Computed values

aqueous equilibrium [CoCl3(H2O)3]⁻ + Cl⁻ ⇌ [CoCl4]²⁻ + 3 H2O by LC-ωPBE-D3(BJ)/SMD//B3LYP-D4 with no outer waters (remark: the same calculation in ωB97M-V/SMD missed its lab check; the method's mean absolute error on like measurements is 8.8 log units) → log10 of the complex formation constant at 25 °C 12.5
aqueous complexation reaction [In(H2O)6]³⁺ + C4H2O4²⁻ = [In(C4H3O4)(OH)(H2O)4]⁺ + H2O, ligand, in any protonation state: maleate by DLPNO-CCSD(T)/CBS//B3LYP-D4 plus ωB97M-V/SMD solvation with no outer waters (remark: the same calculation in ωB97M-V/SMD missed its lab check; the method's mean absolute error on like measurements is 9.5 log units) → log10 of the complex formation constant at 25 °C 18.3
displacement of 2 H2O from aqueous [Co(H2O)6]³⁺ by one C2H4NO2⁻ anion to form [Co(C2H4NO2)(H2O)4]²⁺, ligand, in any protonation state: glycinate by r²SCAN-D4/SMD//B3LYP-D4 with no outer waters (remark: the same calculation in ωB97M-V/SMD missed its lab check; the method's mean absolute error on like measurements is 8.8 log units) → log10 of the complex formation constant at 25 °C 32.1
displacement of one H2O from [Ni(H2O)6]²⁺(aq) by C4H4O4²⁻(aq) to form [Ni(C4H4O4)(H2O)5](aq), ligand, in any protonation state: succinate by PBE0-D3(BJ)/SMD//B3LYP-D4 with 12 explicit outer waters (remark: the same calculation in ωB97M-V/SMD missed its lab check; the method's mean absolute error on like measurements is 2.2 log units) → log10 of the complex formation constant at 25 °C 7.6
[Co(H2O)6]²⁺ + C3H3N2⁻ = [Co(C3H4N2)(OH)(H2O)4]⁺ + H2O (aqueous), ligand, in any protonation state: pyrazole by r²SCAN-D4/SMD//B3LYP-D4 with 12 explicit outer waters (remark: the same calculation in ωB97M-V/SMD missed its lab check; the method's mean absolute error on like measurements is 1.9 log units) → log10 of the complex formation constant at 25 °C 9.2
anation of [In(H2O)6]³⁺ by NO3⁻ in aqueous medium to yield [In(NO3)(H2O)5]²⁺ and H2O, ligand, in any protonation state: nitrate by r²SCAN-D4/SMD//B3LYP-D4 with 12 explicit outer waters (remark: the same calculation in ωB97M-V/SMD missed its lab check; the method's mean absolute error on like measurements is 1.9 log units) → log10 of the complex formation constant at 25 °C -0.9
complexation reaction [IrCl3(H2O)3] + Cl⁻ ⇌ [IrCl4(H2O)2]⁻ + H2O in aqueous solution by r²SCAN-D4/SMD//B3LYP-D4 with 12 explicit outer waters (remark: the same calculation in ωB97M-V/SMD missed its lab check; the method's mean absolute error on like measurements is 1.9 log units) → log10 of the complex formation constant at 25 °C -0.5
the aqueous equilibrium [Au(H2O)4]³⁺ + C2O4²⁻ ⇌ [Au(C2O4)(H2O)2]⁺ + 2 H2O, ligand, in any protonation state: oxalate by r²SCAN-D4/SMD//B3LYP-D4 with no outer waters (remark: the same calculation in ωB97M-V/SMD missed its lab check; the method's mean absolute error on like measurements is 8.8 log units) → log10 of the complex formation constant at 25 °C 44.0
the aqueous equilibrium [Fe(H2O)6]³⁺ + C3H4N2 ⇌ [Fe(C3H4N2)(H2O)5]³⁺ + H2O, ligand, in any protonation state: imidazole by PBE0-D3(BJ)/SMD//B3LYP-D4 with 12 explicit outer waters (remark: the same calculation in ωB97M-V/SMD missed its lab check; the method's mean absolute error on like measurements is 2.2 log units) → log10 of the complex formation constant at 25 °C 3.7
the aqueous equilibrium [In(NH3)4(H2O)2]³⁺ + NH3 ⇌ [In(NH3)5(H2O)]³⁺ + H2O by r²SCAN-D4/SMD//B3LYP-D4 with no outer waters (remark: the same calculation in ωB97M-V/SMD missed its lab check; the method's mean absolute error on like measurements is 8.8 log units) → log10 of the complex formation constant at 25 °C 4.1
reaction [Bi(H2O)8]³⁺ + C2H8N2 ⇌ [Bi(C2H8N2)(H2O)5]³⁺ + 3 H2O in aqueous solution, ligand, in any protonation state: ethylenediamine by PBE0-D3(BJ)/SMD//B3LYP-D4 with no outer waters (remark: the same calculation in ωB97M-V/SMD missed its lab check; the method's mean absolute error on like measurements is 8.8 log units) → log10 of the complex formation constant at 25 °C 15.4
reaction [Cd(H2O)7]²⁺ + C4H4O6²⁻ ⇌ [Cd(C4H4O6)(H2O)5] + 2 H2O in aqueous solution, ligand, in any protonation state: L-tartrate by ωB97M-V/SMD//B3LYP-D4 with no outer waters (remark: this method missed its lab check; the method's mean absolute error on like measurements is 8.1 log units) → log10 of the complex formation constant at 25 °C 6.9, ΔG°_rxn(25 °C) -39.6 kJ/mol
anation of [Ga(H2O)6]³⁺ by C6H5O⁻ in aqueous medium to yield [Ga(C6H5O)(H2O)5]²⁺ and H2O, ligand, in any protonation state: phenolate by PBE0-D3(BJ)/SMD//B3LYP-D4 with 12 explicit outer waters (remark: the same calculation in ωB97M-V/SMD missed its lab check; the method's mean absolute error on like measurements is 2.2 log units) → log10 of the complex formation constant at 25 °C 5.1
aqueous complexation of the [Cu(H2O)4]⁺ cation by the C3H6NO2⁻ anion to produce [Cu(C3H6NO2)(H2O)] + 3 H2O, ligand, in any protonation state: L-alaninate by PBE0-D3(BJ)/SMD//B3LYP-D4 with no outer waters (remark: the same calculation in ωB97M-V/SMD missed its lab check; the method's mean absolute error on like measurements is 8.8 log units) → log10 of the complex formation constant at 25 °C 13.1
ligand substitution reaction [Ru(NH2OH)(H2O)5]³⁺ + NH2OH → [Ru(NH2OH)2(H2O)4]³⁺ + H2O in water, ligand, in any protonation state: hydroxylamine by r²SCAN-D4/SMD//B3LYP-D4 with no outer waters (remark: the same calculation in ωB97M-V/SMD missed its lab check; the method's mean absolute error on like measurements is 8.8 log units) → log10 of the complex formation constant at 25 °C 11.0
ligand substitution reaction [Ga(C3H4N2)(H2O)5]³⁺ + C3H4N2 → [Ga(C3H4N2)2(H2O)4]³⁺ + H2O in water, ligand, in any protonation state: imidazole by PBE0-D3(BJ)/SMD//B3LYP-D4 with no outer waters (remark: the same calculation in ωB97M-V/SMD missed its lab check; the method's mean absolute error on like measurements is 8.8 log units) → log10 of the complex formation constant at 25 °C 5.8